At the r2SCAN+rVV10 level, BaSnS3 in #62 shows a smallest principal effective mass of holes of 0.67 mₑ, a mh* along the heaviest direction of 12 mₑ, a magnitude of the exchange splitting of the valence band edge of 0.00 eV and an energy separation to the next band at the valence band maximum of 0.06 eV.

At the r2SCAN+rVV10 level, CaCdSe2 in P-4m2 shows a smallest principal effective mass of holes of 2.56 mₑ, a mh* along the heaviest direction of 5.47 mₑ, a magnitude of the exchange splitting of the valence band edge of 0.00 eV and an energy separation to the next band at the valence band maximum of 0.00 eV.

At the r2SCAN+rVV10 level, CaZnSe2 in #115 shows a smallest principal effective mass of holes of 1.48 mₑ, a mh* along the heaviest direction of 2.85 mₑ, a magnitude of the exchange splitting of the valence band edge of 0.00 eV and an energy separation to the next band at the valence band maximum of 0.00 eV.

According to r2SCAN+rVV10, SrLaAuS3 in #63 has a smallest principal effective mass of holes of 0.74 mₑ, a mh* along the heaviest direction of 2.25 mₑ, a magnitude of the exchange splitting of the valence band edge of 0.00 eV and an energy separation to the next band at the valence band maximum of 0.04 eV.

According to r2SCAN+rVV10, rocksalt zinc oxide in #225 has a smallest principal effective mass of holes of 0.94 mₑ, a mh* along the heaviest direction of 0.94 mₑ, a magnitude of the exchange splitting of the valence band edge of 0.00 eV and an energy separation to the next band at the valence band maximum of 0.00 eV. Experiment gives ZnO (wurtzite, P63mc) a hole mass of 0.59 m_e.

According to r²SCAN, Sr2AuSb in #225 has a smallest principal effective mass of holes of 0.20 mₑ, a mh* along the heaviest direction of 0.20 mₑ, a hole density-of-states effective mass of 1.00 mₑ, an energy separation to the next band at the valence band maximum of 1.08 eV, a minimum energy spacing between the highest and second-highest valence bands near the band edge of 0.99 eV and a magnitude of the exchange splitting of the valence band edge of 0.00 eV.

According to r2SCAN+rVV10, SrGaAlSe4 in P4/nbm has a smallest principal effective mass of holes of 0.72 mₑ, a mh* along the heaviest direction of 1.18 mₑ, a magnitude of the exchange splitting of the valence band edge of 0.00 eV and an energy separation to the next band at the valence band maximum of 0.34 eV.

According to r2SCAN+rVV10, Ga2TeS2 in #109 has a smallest principal effective mass of holes of 2.17 mₑ, a mh* along the heaviest direction of 2.72 mₑ, a magnitude of the exchange splitting of the valence band edge of 0.00 eV and an energy separation to the next band at the valence band maximum of 0.61 eV.

At the r2SCAN+rVV10 level, RbCuPdS5 in #11 shows a smallest principal effective mass of holes of 0.87 mₑ, a mh* along the heaviest direction of 4.25 mₑ, a hole density-of-states effective mass of 2.45 mₑ, an energy separation to the next band at the valence band maximum of 0.10 eV, a minimum energy spacing between the highest and second-highest valence bands near the band edge of 0.00 eV and a magnitude of the exchange splitting of the valence band edge of 0.00 eV.

At the r2SCAN+rVV10 level, FeSn2(CN)6 in #147 shows a smallest principal effective mass of holes of 1.89 mₑ, a mh* along the heaviest direction of 3.68 mₑ, a magnitude of the exchange splitting of the valence band edge of 0.00 eV and an energy separation to the next band at the valence band maximum of 0.55 eV.

At the r2SCAN+U+rVV10 level, NbMoO4 in #65 shows a smallest principal effective mass of holes of 1.06 mₑ, a mh* along the heaviest direction of 3.35 mₑ, a magnitude of the exchange splitting of the valence band edge of 0.00 eV and an energy separation to the next band at the valence band maximum of 0.51 eV.

According to r2SCAN+rVV10, Li4Sr3Si2N6 in #12 has a smallest principal effective mass of holes of 0.57 mₑ, a mh* along the heaviest direction of 9.56 mₑ, a magnitude of the exchange splitting of the valence band edge of 0.00 eV and an energy separation to the next band at the valence band maximum of 0.70 eV.

According to a calculation of effective masses (r2SCAN on HSE06's structure, without spin-orbit coupling), Ba3Zr2O7 in #139 has a smallest principal effective mass of holes of 2.66 mₑ, a mh* along the heaviest direction of 4.67 mₑ, a hole density-of-states effective mass of 7.95 mₑ, an energy separation to the next band at the valence band maximum of 0.19 eV, a minimum energy spacing between the highest and second-highest valence bands near the band edge of 0.00 eV and a magnitude of the exchange splitting of the valence band edge of 0.00 eV.